First-principles data

| crystal | space group | system | functional | vacuum work function [eV] |
|---|---|---|---|---|
| TiMoTc | Cmcm | (151) surface | r²SCAN+rVV10 | 4.26 |